formula; space group; system; theory; result
Al3O8ScZn2; R-3m; -; SG4; lowest optical phonon at the zone centre (negative if imaginary) 165.9 cm⁻¹
ordered In0.25Al0.75P0.75Sb0.25; P3m1; cell parameters taken from GaAl3P3Sb; PBEsol; lowest optical phonon at the zone centre (negative if imaginary) 39.06 cm⁻¹
Hf3Ni; P4/mmm; -; PBEsol; "lowest optical phonon at the zone centre (negative if imaginary) 84.55 cm⁻¹; resistivity from phonons at 300 K (in the basal plane) 39.67 μΩ cm; resistivity from phonons at 300 K (along c) 41.43 μΩ cm; electrons' mean free path at 300 K 3.254 nm"
HfGa5; Cmmm; -; PBEsol; lowest optical phonon at the zone centre (negative if imaginary) 51.61 cm⁻¹
NRe3; P-6m2; -; PET-MAD-S 1.6 (machine-learned potential); lowest optical phonon at the zone centre (negative if imaginary) 134.1 cm⁻¹
ordered In0.75Ga0.25P0.75As0.25; Amm2; -; r2SCAN; lowest optical phonon at the zone centre (negative if imaginary) 54.65 cm⁻¹
ordered Ba0.5Ca0.5Ga2O4; Imm2; external pressure of 15 GPa; r2SCAN; "lowest optical phonon at the zone centre (negative if imaginary) 110.5 cm⁻¹; mean electronic relative permittivity 3.412; long-wavelength refractive index (mean over directions) 1.847"
rhombohedral Se; R-3; -; vdW-DF3-opt2; lowest optical phonon at the zone centre (negative if imaginary) 86.20 cm⁻¹
Ag5InSr; I-4m2; -; PBEsol; "lowest optical phonon at the zone centre (negative if imaginary) 63.74 cm⁻¹; resistivity from phonons at 300 K (in the basal plane) 13.59 μΩ cm; resistivity from phonons at 300 K (along c) 15.63 μΩ cm; electron-phonon coupling constant λ 0.301; electrons' mean free path at 300 K 12.46 nm"
AlAs3Ga3N; P3m1; -; HSE06; lowest optical phonon at the zone centre (negative if imaginary) 51.25 cm⁻¹
ordered Hf0.5Zr0.5O2; Cmmm; biaxial ε∥ = +1.5%, (100) plane; PBEsol; "lowest optical phonon at the zone centre (negative if imaginary) 104.0 cm⁻¹; mean lattice thermal conductivity at 300 K 13.67 W/(m K); mean lattice thermal conductivity at 300 K with a single isotope of each element 13.77 W/(m K)"
CaIrGe2; R-3m; -; MACE-MPA-0 (machine-learned potential); lowest optical phonon at the zone centre (negative if imaginary) 71.95 cm⁻¹